{"formula": "RuPdGe2", "sg": "Pmc2_1, #26", "xc": "optB88-vdW", "volume [Å³ per atom]": 15.9}